PET-OMat-S+D3(BJ) (machine-learned potential) gives Mg substituting for In (site 2 of 5) in In5AlAs6 [P1] (1 in 20) a ΔE_sub of -0.21 eV.
GGA-PBEsol gives Hf replacing Sc (Hf(Sc)) (site 3 of 3) in Sc5GaN6 [P-3m1, No. 164] (1 in every 20 substituted) (remark: doubtful) a ΔE_sub of -0.59 eV.
r²SCAN predicts that Sr replacing Ba (Sr(Ba)) in BaCuZnAs2 [I-4m2, No. 119] (1 in every 5 substituted) (remark: doubtful: it includes the strain energy of another functional's geometry) has a ΔE_sub of 0.30 eV.
rev-vdW-DF2 gives Cl replacing S (Cl(S)) (site 1 of 2) in SnSTe [P3m1, No. 156] (1 in every 8 substituted) (remark: doubtful: it includes the strain energy of another functional's geometry) a ΔE_sub of -0.62 eV.
SCAN predicts that Bi replacing Sn (Bi(Sn)) in ordered SnS0.5Te0.5 [R-3m, No. 166] (1 in every 14 substituted) (remark: doubtful: it relaxed to a cell whose proportions differ from the given one's by over 8%) has a ΔE_sub of 0.64 eV.
PET-OMat-S+D3(BJ) (machine-learned potential) predicts that Pb replacing In (Pb(In)) (site 1 of 2) in ordered In0.5Ga0.5P0.5Sb0.5 [Pm, No. 6] (1 in every 8 substituted) has a ΔE_sub of 0.93 eV.
GGA-PBEsol predicts that Cd replacing In (Cd(In)) (site 1 of 2) in Sc4In3N7 [C2/m, No. 12] (1 in every 6 substituted) (remark: doubtful: it includes the strain energy of another functional's geometry) has a ΔE_sub of 1.49 eV.
MACE-MPA-0+D3(BJ) (machine-learned potential) predicts that Br replacing Se (Br(Se)) (site 1 of 2) in γ-GaSe (+2% biaxial strain in the (0001) plane, 1/14 doping) has a ΔE_sub of -0.05 eV.
GGA-PBE predicts that Zn substituting for Al (site 2 of 4) in Nb3Al8 [C2/m] (1 in 24) has a ΔE_sub of 0.41 eV.
WC gives B replacing C (B(C)) in Nb2GaC MAX phase (1 in every 8 substituted) (remark: doubtful: it includes the strain energy of another functional's geometry) a ΔE_sub of 0.29 eV.
PET-OMat-S (machine-learned potential) gives Ga replacing Mg (Ga(Mg)) (site 2 of 2) in ordered MgGe0.5Si0.5O3 [R3, No. 146] (1 in every 8 substituted) a ΔE_sub of 3.78 eV.
rev-vdW-DF2 gives In replacing Si (In(Si)) (site 5 of 5) in ordered Ge0.5Si2.5N4 [Pm, No. 6] (1 in every 15 substituted) (remark: doubtful: it includes the strain energy of another functional's geometry) a ΔE_sub of 5.85 eV.
MACE-MPA-0 (machine-learned potential) gives As replacing Ge (As(Ge)) (3-fold site) in SnSi2CGe2 [P3m1, No. 156] (biaxially strained by -2% in the ordered crystal's own (0001) plane, 1 out of 8) a ΔE_sub of -0.22 eV.
GGA-PBEsol predicts that Sb substituting for Pb in rock-salt PbSe [Fm-3m] (1 in 16) (remark: doubtful) has a ΔE_sub of 0.78 eV.
MACE-MPA-0+D3(BJ) (machine-learned potential) predicts that Li replacing Na (Li(Na)) in Na3OCl [Pm-3m, No. 221] (1 in every 24 substituted) has a ΔE_sub of -0.48 eV.
GGA-PBEsol predicts that Cl replacing Se (Cl(Se)) in ordered ZnTe0.5Se0.5 [P-4m2, No. 115] (1 in every 8 substituted) (remark: doubtful) has a ΔE_sub of 1.11 eV.